intermetallic Sc<sub>5</sub>Co<sub>4</sub>Ga (space group P4/mmm) was studied in SevenNet-l3i5 (machine-learned potential), where its formation energy per atom equals -0.45 eV/atom. Within PBEsol, Y2Pt3PdCd2 (space group P3m1) is found to have a formation energy per atom of -0.82 eV/atom. Ti<sub>5</sub>Ni<sub>2</sub>Si<sub>2</sub>Ge<sub>2</sub> (space group P3m1) was studied in PBEsol, where its formation energy per atom equals -0.39 eV/atom. the beryllium mercury zinc telluride BeHg<sub>2</sub>ZnTe<sub>4</sub> (space group P-4m2) was studied in PET-MAD-S 1.6+D3(BJ) (machine-learned potential), where its formation energy per atom equals -0.32 eV/atom. Within r2SCAN+D3(BJ), La2OS2 (space group P4/nmm) is found to have a formation energy per atom of -2.97 eV/atom. In<sub>4</sub>S<sub>2</sub>SeTe<sub>3</sub> (space group Imm2) was studied in PBEsol, where its formation energy per atom equals -0.24 eV/atom. KCN<sub>5</sub>O<sub>2</sub> (space group P2<sub>1</sub>/c) was studied in PBEsol, where its formation energy per atom equals -0.24 eV/atom. intermetallic Mn<sub>4</sub>Pt<sub>5</sub> (space group I4/mmm) was studied in r2SCAN (remark: not the ground state), where its formation energy per atom equals -0.56 eV/atom. Within r2SCAN, Pb2SnSiAs4 (space group I-42m) is found to have a formation energy per atom of 0.11 eV/atom. intermetallic Mo<sub>2</sub>Co (space group I4/mcm) was studied in PET-OMat-S (machine-learned potential), where its formation energy per atom equals 0.00 eV/atom. intermetallic IrAl<sub>2</sub> (space group Fm-3m) was studied in HSE06, where its formation energy per atom equals -0.81 eV/atom. Sc<sub>2</sub>Ge<sub>2</sub>O<sub>5</sub> (space group P-3m1) was studied in RPA@r2SCAN, where its formation energy per atom equals -2.22 eV/atom. Within r2SCAN, intermetallic Co<sub>4</sub>Pt<sub>5</sub>Zn (space group P4/mmm) is found to have a formation energy per atom of -0.24 eV/atom. Ba2UCdO6 (space group Fm-3m) was studied in SCAN+rVV10, where its formation energy per atom equals -3.04 eV/atom. Within PBEsol, YZnSbO (space group P4/nmm) is found to have a formation energy per atom of -1.73 eV/atom. the niobium phosphide Nb<sub>2</sub>P<sub>3</sub> (space group C2/m) was studied in r2SCAN, where its formation energy per atom equals -0.68 eV/atom. C<sub>14</sub>H<sub>12</sub>Ag<sub>2</sub>F<sub>6</sub>N<sub>4</sub>O<sub>4</sub> (space group P-1) was studied in r2SCAN+D3(BJ), where its formation energy per atom equals -0.59 eV/atom. the zirconium vanadium antimonide Zr<sub>2</sub>VSb (space group P4/mmm) was studied in PET-OMat-S (machine-learned potential), where its formation energy per atom equals -0.26 eV/atom. intermetallic MgTiZnGa (space group Pmmm) was studied in rMS-RPBEl, where its formation energy per atom equals -0.27 eV/atom. Ti4Co3IrAs4 (space group P-43m) was studied in PBEsol, where its formation energy per atom equals -0.86 eV/atom. Within MACE-MPA-0 (machine-learned potential), intermetallic PdPt<sub>7</sub>Sn (space group Imm2) is found to have a formation energy per atom of -0.17 eV/atom. Mg2Pb2SSe3 (space group P3m1) was studied in HSE06, where its formation energy per atom equals -0.90 eV/atom. intermetallic MnNi<sub>6</sub>Sn (space group P4/mmm) was studied in rSCAN (remark: doubtful: it includes the strain energy of another functional's geometry), where its formation energy per atom equals -0.16 eV/atom. Within LDA, Be<sub>3</sub>Hg<sub>3</sub>SeTe<sub>5</sub> (space group P3m1) (remark: doubtful: it includes the strain energy of another functional's geometry) is found to have a formation energy per atom of -0.19 eV/atom.